PET-MAD-S 1.6 (machine-learned potential) gives Sn2Ba3GeF18 (space group R32) (remark: without LO-TO splitting) a top zone-centre optical mode of 623 cm^-1. HISS predicts that Sn4Cu2La3 (space group C2/m) (+2% biaxial strain in the (100) plane) has an atomic volume of 27.2 Å3/atom. GAM predicts that InCs2F5 (space group P4/mmm) has an atomic volume of 24.9 Å3/atom. PET-OMat-S (machine-learned potential) gives ordered SnSSe0.5Te0.5 (space group P21/m) (remark: doubtful: it relaxed to a cell whose proportions differ from the given one's by over 8%) an atomic volume of 31.3 Å3/atom. SOGGA gives ZnSrGe2O6 (space group R-3) a calculated energy gap of 2.94 eV. r2SCAN+SOC gives VSTe (space group P2/m) an average DOS within approximately ±0.2 eV of the Fermi level of 0.412 states/eV per atom, a highest spin magnetic moment among all atomic sites of 1.498 μ_B and a largest orbital moment magnitude on any atom of 0.010 μ_B. r2SCAN gives Co4FeCr3 (space group P21/m) an atomic volume of 10.3 Å3/atom. r2SCAN+rVV10 gives InC4S2F2 (space group P-1) an average DOS within approximately ±0.4 eV of the Fermi level of 0.100 states/eV per atom. rev-vdW-DF2 gives zirconium(IV) sulfide (space group P63mc) (+1% biaxial strain in the (0001) plane, other dimensions held) an effective mass of electrons of 0.69 m₀. OFR2 predicts that LaRhPdSbAs (space group P4/nmm) (-4.5% biaxial strain in the (001) plane, other dimensions held) (remark: doubtful) has an average DOS within approximately ±0.2 eV of the Fermi level of 0.376 states/eV per atom. DD-r2SCANH gives KAgPtF6 (space group P312) a calculated energy gap of 6.40 eV. HSE06 gives ordered Hf0.75Ti0.25O2 (space group R-3m) (at 16 GPa) a unit-cell parameter a of 3.465 Å, a cell length c of 33.57 Å, a calculated density of 10.15 g cm⁻³, an average distance from each atom to its closest neighbor of 2.084 Å, a shortest O nearest-neighbour distance of 1.989 Å and a longest center-to-vertex distance in the O coordination polyhedron of 2.437 Å. PET-OMAD-S (machine-learned potential) gives WNb6 (space group R-3) a G_Hill of 29.00 GPa, a Hill Young's modulus EH of 82.11 GPa, an elastic stiffness coefficient c11 of 199.2 GPa, an elastic stiffness coefficient c12 of 142.1 GPa, an elastic stiffness coefficient c13 of 146.2 GPa and an elastic stiffness coefficient c33 of 192.0 GPa. SCAN+rVV10 gives Sn2Co4Mo3 (space group P-3m1) (+2.25% shear strain between [1-100] and [0001]) a magnetization M of 0.75 Bohr magnetons per atom. In experiments on WC (hexagonal, P-6m2), the formation enthalpy is -38.1 kJ/mol (298 K, error above 10%). BEEF-vdW predicts that WC (space group P63/mmc) has an E_f of 0.03 eV atom⁻¹. r2SCAN predicts that Al2NiCoIr2Hf2 (space group P-4m2) has an average DOS within approximately ±0.2 eV of the Fermi level of 0.411 states/eV per atom, a spin polarization near the Fermi level of 32.81 % and a highest spin magnetic moment among all atomic sites of 1.414 μ_B.